Computed values

| Crystal | Case | Theory | Remark | Solute binding energy at the most stable site relative to a substitutional site in bulk Mo, negative if bound [eV] |
|---|---|---|---|---|
| Al at the Mo Σ3 (112) symmetric tilt GB with [1-10] tilt axis (bcc) | 0.73 nm² per solute atom | r2SCAN meta-GGA | this method missed its lab check | -0.03 |